Simulation summary

Q: What does r²SCAN+rVV10 give for LuSBr in Pmmn (at 600 K)?
A: The median velocity of phonons carrying heat along the best-conducting direction is 1.5 km/s and the τ_median of heat carriers along the axis of largest κ is 7.2 ps.

Q: What does r²SCAN+rVV10 give for CrSbSe3 in Pnma, no. 62 (600 K)?
A: The median speed of heat-carrying phonons along the lowest-κ direction is 1.3 km/s and the median lifetime of heat-carrying phonons along the direction of lowest thermal conductivity is 11 ps.